Crystal; Space group; Case; Functional; Remark; Result
monoclinic HfO2; P21/c; C on O's site next to S on O's site, charge +1, at a 3-fold site of O, C1 symmetry, local vibrational mode: the only one, shared by the defect's C and S; RPBE at r2SCAN's lattice; "its lab check passed, but had no case like this; may lie within the host's longitudinal optical band"; ν_harm 841 1/cm
single CuInP2S6-type layer of CuInP2S6; -; initially polar structure relaxed under -2% biaxial strain, P pointing up; r2SCAN+rVV10; not checked against measurements; "min. In-S bond length (In CN 6) 2.56 Å; longest In-S distance for 6-coordinate In 2.71 Å; Cu-S distance (Cu with 3 neighbors) 2.19 Å"
gas-phase protolysis Pt(MeCp)(CH3)3 + CH3OH → Pt(CH3O)(MeCp)(CH3)2 + CH4; -; -; ωB97M-V//ωB97X-D3(BJ); this method missed its lab check on activation energies; activation enthalpy at 298 K relative to the separated reactants on the singlet surface 179.1 kJ/mol
amorphous ternary oxide containing indium and zinc in a mole ratio of 1 to 2; -; "O atom (bonded to 1 In and 3 Zn; to 2 In and 2 Zn without the defect; 1.89 Å from the defect) at an O vacancy holding one H (charge -1; as H on metal; the missing O was bonded to 2 In and 2 Zn; nearest metals Zn at 1.9 Å, Zn at 2.0 Å, In at 2.2 Å, In at 2.4 Å and Zn at 3.3 Å)"; r²SCAN; "not checked against measurements; a learned potential made the glass; it may ionize in a larger cell; metals trap two of the electrons, and in HSE06 such forms are almost never as stable as charge +1; without the cell's charged background, about 0.2 eV higher per unit of positive charge; with the core hole its sign may differ"; "initial-state O 1s core-level binding energy shift relative to the O average in the defect-free film 0.09 eV; O 1s binding energy shift without final-state effects, relative to the same atom in the absence of the defect 0.15 eV"
gaseous Ta(NtBu)H3; -; name: (tert-butylimido)trihydridotantalum; ωB97M-V//ωB97X-D3(BJ); not checked against measurements; "vertical IE 9.54 eV; adiabatic ionization energy (rearranged cation) 8.01 eV; vertical first electron affinity 0.51 eV; electron affinity (adiabatic) 0.82 eV; anion VDE 1.16 eV"
the reaction Ru(cymene)(chd)* → Ru(cyclo[C(C(CH3)2)CHCHC(CH3)CHCH])(chd)* + H* on Ru(0001) precovered with 0.6 cymene per nm²; -; 1.59 nm² cell, chd: 1,3-cyclohexadiene, cymene: p-cymene; r2SCAN+rVV10//rev-vdW-DF2; "the same calculation in rev-vdW-DF2 missed its lab check on clean surfaces' barriers; any barrier to entering the layer is left out"; apparent activation energy relative to the gas-phase reactant -1.69 eV
ScCuGe; P-62m; r2SCAN structure; r2SCAN + spin-orbit coupling + Boltzmann transport with a constant mean free path; not checked against measurements; "transverse orbital magnetoresistance Δρ/ρ at Bλ = 100 T nm (averaged over three axes) 1.1 %; transverse orbital magnetoresistance Δρ/ρ at Bλ = 1000 T nm (averaged over three axes) 61 %; orbital magnetoresistance with field parallel to current (average of three axes, B times mean free path = 100 T nm) 0.33 %; orbital magnetoresistance with field parallel to current (average of three axes, B times mean free path = 1000 T nm) 10 %"
Rh3Tl2S2; R-3m; r2SCAN structure; r2SCAN + spin-orbit coupling + Boltzmann transport with a constant mean free path; not checked against measurements; "transverse orbital magnetoresistance Δρ/ρ at Bλ = 100 T nm (averaged over three axes) 0.45 %; transverse orbital magnetoresistance Δρ/ρ at Bλ = 1000 T nm (averaged over three axes) 16 %; orbital magnetoresistance with field parallel to current (average of three axes, B times mean free path = 100 T nm) 0.38 %; orbital magnetoresistance with field parallel to current (average of three axes, B times mean free path = 1000 T nm) 12 %"